- Si dangling bond (backed by three O) with added F near the interface of nitrided SiO2 on Si0.75Ge0.25(110) strained to Si, 6.1 Å deep in a-SiO₂, measured from interface 1: HISS (remark: one site in one model; shallow levels aren't counted; a lower structure may be missing) defect charge q stable over the whole Si₀.₇₅Ge₀.₂₅ bandgap 0.00 e
- near-interfacial V_O in Si₀.₇₅Ge₀.₂₅(001)/SiO₂/HfO₂ (Si₀.₇₅Ge₀.₂₅ pseudomorphic to Si), interface 1 (upper Si₀.₇₅Ge₀.₂₅(001) against SiO₂) + 2.5 Å into a-SiO₂, site with 2 bonded Si: HSE (remark: one site in one model; shallow levels aren't counted) defect charge q stable over the whole Si₀.₇₅Ge₀.₂₅ bandgap 0.00 e